Simulation summary

When tungsten phosphide [#187] is calculated with PBEsol, the density is 12.49 g/cm³, the mean distance to the nearest neighbour is 2.448 Å, the lattice constant a is 3.214 Å, the lattice constant c is 3.192 Å and the mean distance from the W site to its 6 nearest neighbours is 2.448 Å. When WP (Pnma) is measured, the density is 12.365 g/cm³ (X-ray). When TaC [P63mc] is calculated with PBEsol, the density is 11.64 g/cm³, the mean distance to the nearest neighbour is 2.069 Å, the lattice constant a is 3.403 Å, the lattice constant c is 21.95 Å and the mean distance from the Ta site to its 4 nearest neighbours is 2.076 Å. Measurements on TaC (Fm-3m) find a density of 14.3 g/cm³ (298 K). We ran PBEsol on CeTe [Fm-3m] (+1.5% biaxial strain in the (001) plane) and found that its density is 7.135 g/cm³, its mean distance to the nearest neighbour is 3.114 Å, its shortest distance from Ce to its first shell of neighbours is 3.114 Å, its longest distance from Ce to its first shell of neighbours is 3.163 Å and its strain normal to the (001) plane is -0.067 %. When zinc-blende aluminum phosphide [#216] (+2.4% [110] uniaxial strain) is calculated with PBE, the density is 2.279 g/cm³, the mean distance to the nearest neighbour is 2.385 Å, the shortest distance from Al to its first shell of neighbours is 2.385 Å, the longest distance from Al to its first shell of neighbours is 2.403 Å and the mean transverse strain is -0.605 %. When unstrained AlP (F-43m) is measured, the density is 2.42 g/cm³. When AgCd2AlTe4 [#6] is calculated with r2SCAN, the density is 5.463 g/cm³ and the mean distance to the nearest neighbour is 2.703 Å. We ran r2SCAN on rock-salt germanium selenide [#225] and found that its density is 5.682 g/cm³, its mean distance to the nearest neighbour is 2.808 Å, its lattice constant a is 5.617 Å and its mean distance from the Se site to its 6 nearest neighbours is 2.808 Å. As measured, it has a = 5.73 Å (high-temperature cubic B1). As measured, GeSe (orthorhombic, Pnma) has a density of 5.52 g/cm³. When antifluorite magnesium germanide [#225] is calculated with r2SCAN, the density is 3.143 g/cm³, the mean distance to the nearest neighbour is 2.750 Å, the lattice constant a is 6.352 Å and the mean distance from the Ge site to its 8 nearest neighbours is 2.750 Å. Experiment gives it a density of 3.08 g/cm³ (antifluorite) and a = 6.39 Å. We ran r2SCAN on ordered Si0.875Ge0.125 [#215] and found that its density is 2.739 g/cm³, its mean distance to the nearest neighbour is 2.362 Å, its lattice constant a is 5.465 Å and its mean distance from the Ge site to its 4 nearest neighbours is 2.390 Å. We ran PBEsol on TaNbMoP3 [#174] and found that its density is 8.508 g/cm³, its mean distance to the nearest neighbour is 2.481 Å, its lattice constant a is 5.655 Å, its lattice constant c is 3.262 Å and its mean distance from the Nb site to its 6 nearest neighbours is 2.503 Å. We ran PBE+D3(BJ) on beta-GaS [P63/mmc] and found that its density is 3.879 g/cm³, its mean distance to the nearest neighbour is 2.355 Å, its lattice constant a is 3.607 Å, its lattice constant c is 15.47 Å and its mean distance from the S site to its 3 nearest neighbours is 2.355 Å. Experimentally, it has a density of 3.8 g/cm³ (hexagonal, 298 K) and a = 3.585, c = 15.5 Å (hP8). We ran PBEsol on Cd2Zn2SeSTe2 [#156] and found that its density is 5.508 g/cm³, its mean distance to the nearest neighbour is 2.495 Å, its lattice constant a is 4.252 Å, its lattice constant c is 13.90 Å and its mean distance from the Cd site to its 4 nearest neighbours is 2.651 Å. We ran PBE on ZrGeSiO6 [#3] and found that its density is 2.839 g/cm³, its mean distance to the nearest neighbour is 1.717 Å, its lattice constant a is 5.379 Å, its lattice constant b is 6.178 Å, its lattice constant c is 5.696 Å and its β of the conventional cell is 117.2 °. We ran rev-vdW-DF2 on Zr2Si3C3Sn2 [#156] and found that its density is 5.434 g/cm³, its mean distance to the nearest neighbour is 2.143 Å, its lattice constant a is 3.203 Å, its lattice constant c is 18.58 Å and its mean distance from the Zr site to its first shell of neighbours is 2.804 Å. We ran r2SCAN on TaV2N3 [#139] and found that its density is 9.438 g/cm³, its mean distance to the nearest neighbour is 2.025 Å, its lattice constant a is 2.999 Å, its lattice constant c is 12.71 Å and its mean distance from the V site to its 6 nearest neighbours is 2.126 Å. When ordered CoGe0.5Si0.5 [#31] is calculated with PBEsol, the density is 7.586 g/cm³, the mean distance to the nearest neighbour is 2.285 Å, the lattice constant a is 2.961 Å, the lattice constant b is 5.395 Å, the lattice constant c is 5.990 Å and the mean distance from the Co site to its 10 nearest neighbours is 2.516 Å. When YGaN2 [P3m1] is calculated with r2SCAN, the density is 5.218 g/cm³, the mean distance to the nearest neighbour is 2.027 Å, the lattice constant a is 3.538 Å, the lattice constant c is 5.480 Å and the mean distance from the Y site to its 4 nearest neighbours is 2.207 Å. We ran PBE on MgCdGe2O6 [#146] and found that its density is 5.746 g/cm³, its mean distance to the nearest neighbour is 1.952 Å, its lattice constant a is 5.113 Å, its lattice constant c is 14.47 Å and its mean distance from the Ge site to its 6 nearest neighbours is 1.940 Å. When ZnSnPbCl6 [#149] is calculated with PBEsol, the density is 4.287 g/cm³, the mean distance to the nearest neighbour is 2.553 Å, the lattice constant a is 6.790 Å, the lattice constant c is 5.860 Å and the mean distance from the Zn site to its 6 nearest neighbours is 2.469 Å. When AgInSi [#107] is calculated with PBEsol, the density is 7.426 g/cm³, the mean distance to the nearest neighbour is 2.840 Å, the lattice constant a is 3.031 Å and the lattice constant c is 12.21 Å. When TeMoO6 [#99] is calculated with PBE, the density is 4.727 g/cm³, the mean distance to the nearest neighbour is 1.861 Å, the lattice constant a is 5.370 Å, the lattice constant c is 3.893 Å and the mean distance from the Te site to its 5 nearest neighbours is 1.920 Å. When ZrMo3Si8 [C222] is calculated with PBEsol, the density is 5.976 g/cm³, the mean distance to the nearest neighbour is 2.543 Å, the lattice constant a is 4.682 Å, the lattice constant b is 8.673 Å, the lattice constant c is 8.262 Å and the mean distance from the Mo site to its first shell of neighbours is 2.778 Å. When Au3In4 [#139] is calculated with LDA, the density is 12.28 g/cm³, the mean distance to the nearest neighbour is 2.938 Å, the lattice constant a is 3.217 Å, the lattice constant c is 27.43 Å and the mean distance from the Au site to its 12 nearest neighbours is 3.032 Å. When ZrMnC [I-4m2] is calculated with PBEsol, the density is 6.645 g/cm³, the mean distance to the nearest neighbour is 2.055 Å, the lattice constant a is 4.347 Å, the lattice constant c is 8.366 Å and the mean distance from the Zr site to its 3 nearest neighbours is 2.169 Å. We ran r2SCAN+rVV10 on boron antimonide [#194] and found that its density is 4.697 g/cm³, its mean distance to the nearest neighbour is 2.148 Å, its lattice constant a is 3.720 Å and its mean distance from the Sb site to its 3 nearest neighbours is 2.148 Å. We ran rev-vdW-DF2 on Co3SSe2 [#129] and found that its density is 6.049 g/cm³, its mean distance to the nearest neighbour is 2.237 Å, its lattice constant a is 3.605 Å, its lattice constant c is 15.50 Å and its mean distance from the Co site to its 8 nearest neighbours is 2.406 Å. When cubic perovskite barium zirconate (under an applied pressure of 4 GPa) is calculated with PBE, the density is 6.248 g/cm³, the mean distance to the nearest neighbour is 2.268 Å and the mean distance from the Zr site to its 6 nearest neighbours is 2.094 Å. In experiments on BaZrO3 (cubic perovskite, Pm-3m) at ambient pressure, the density is 6.24 g/cm³. We ran PBEsol on Li2V2O3Te3 [R3] and found that its density is 5.169 g/cm³, its mean distance to the nearest neighbour is 2.188 Å, its lattice constant a is 5.570 Å, its lattice constant c is 19.60 Å and its mean distance from the V site to its 3 nearest neighbours is 1.876 Å. When BaSr2Hf3O9 [#65] is calculated with PBE, the density is 7.631 g/cm³, the mean distance to the nearest neighbour is 2.239 Å, the lattice constant a is 5.886 Å, the lattice constant b is 17.64 Å, the lattice constant c is 4.159 Å and the mean distance from the Hf site to its 6 nearest neighbours is 2.080 Å. We ran r2SCAN on Ga6P5As [#21] and found that its density is 4.351 g/cm³, its mean distance to the nearest neighbour is 2.367 Å, its lattice constant a is 5.484 Å, its lattice constant b is 16.44 Å, its lattice constant c is 5.485 Å and its mean distance from the Ga site to its 4 nearest neighbours is 2.375 Å. We ran PBE on HfZrRuN3 [#164] and found that its density is 10.22 g/cm³, its mean distance to the nearest neighbour is 2.202 Å, its lattice constant a is 3.257 Å, its lattice constant c is 14.61 Å and its mean distance from the Ru site to its 6 nearest neighbours is 2.163 Å. When W3ReS6Se2 [#156] is calculated with PBE+D3(BJ), the density is 8.380 g/cm³, the mean distance to the nearest neighbour is 2.426 Å, the lattice constant a is 3.197 Å, the lattice constant c is 24.36 Å and the mean distance from the Re site to its 6 nearest neighbours is 2.389 Å. When ordered NbS1.5Se0.5 [#187] (P3m1 ordering, 15% unlike pairs) is calculated with PBE+D3(BJ), the density is 5.173 g/cm³, the mean distance to the nearest neighbour is 2.498 Å, the lattice constant a is 3.330 Å and the lattice constant c is 24.13 Å.